DFT results

Within r2SCAN meta-GGA, the cubic GeO₂ (2 2 1) surface (Pa3̄, #205) is found to have a surface energy of 1.1 J/m2.

Within r2SCAN meta-GGA, the orthorhombic BeZnP₂ (0 1 0) surface (Pca2₁, #29) is found to have a surface energy of 0.7 J/m2.

the orthorhombic Y₂CrNiSi₄ (0 1 3) surface (Pmmn, #59) was studied in r2SCAN meta-GGA, where its surface energy equals 1.6 J/m2.

The (001) surface of MoCo (Cmme) was studied in r2SCAN meta-GGA, where its surface energy equals 2.4 J/m2.

Within r2SCAN meta-GGA, the tetragonal MnCu (1 0 1) surface (P4/mmm, #123) is found to have a surface energy of 1.7 J/m2.

Within r2SCAN meta-GGA, the (100) surface of La2MoO6 (P-1) is found to have a surface energy of 0.4 J/m2.

The (100) surface of Sc4C3 (I-43d) was studied in r2SCAN meta-GGA, where its surface energy equals 1.9 J/m2.

Within r2SCAN+rVV10, the (001) surface of Pr2B4O8ICl (P1) is found to have a surface energy of 0.1 J/m2.

Within r2SCAN meta-GGA, the triclinic Ca₁₀Al₆Si₁₃N₃₀ (0 0 1) surface (P1, #1) (remark: may be polar) is found to have a surface energy of 1.3 J/m2.

the hexagonal Y₂ZrBi₂Se (213̄0) surface (P6₃/mmc, #194) was studied in r2SCAN meta-GGA, where its surface energy equals 0.9 J/m2.

the cubic LiBaLaIrO₆ (1 1 0) surface (F4̄3m, #216) was studied in r2SCAN meta-GGA, where its surface energy equals 0.8 J/m2.

the rhombohedral Fe₈Al (0001) surface (R3̄, #148) was studied in r2SCAN meta-GGA, where its surface energy equals 2.7 J/m2.

the hexagonal Tb₆CrSbTe (101̄0) surface (P6̄, #174) was studied in r2SCAN meta-GGA, where its surface energy equals 0.8 J/m2.

Within r2SCAN meta-GGA, the LiNbO3-type ZnSnO₃ (112̄3) surface (remark: may be polar) is found to have a surface energy of 1.7 J/m2.

the monoclinic SrCeBiAuO₆ (2 1 0) surface (P2/m, #10) was studied in r2SCAN meta-GGA, where its surface energy equals 0.6 J/m2.

The (331) surface of LiNbRu2 (Fm-3m) was studied in r2SCAN meta-GGA, where its surface energy equals 2.3 J/m2.

the rhombohedral Cs₂HgP (0001) surface (R3̄m, #166) was studied in r2SCAN+rVV10, where its surface energy equals 0.3 J/m2.

the orthorhombic CaMgRe₂O₆ (1 0 1) surface (Pmc2₁, #26) was studied in r2SCAN meta-GGA (remark: perhaps lowered by a distortion), where its surface energy equals 1.5 J/m2.

Within r2SCAN meta-GGA, the orthorhombic WMn₂B₄ (0 1 5) surface (Immm, #71) is found to have a surface energy of 2.1 J/m2.

the orthorhombic MnPd₄H (1 1 1) surface (Amm2, #38) was studied in r2SCAN meta-GGA, where its surface energy equals 1.6 J/m2.

the trigonal ordered Sr₀.₅Ca₀.₅AuAs (101̄3) surface (P3̄m1, #164) was studied in r2SCAN+rVV10, where its surface energy equals 0.9 J/m2.

Within r2SCAN meta-GGA, the (100) surface of MoN (Pm-3m) is found to have a surface energy of 1.8 J/m2.

The (11-3) surface of LiSbBr4 (P2/m) was studied in r2SCAN+rVV10, where its surface energy equals 0.2 J/m2.

The (111) surface of CaCl2 (Fm-3m) was studied in r2SCAN meta-GGA, where its surface energy equals 0.2 J/m2.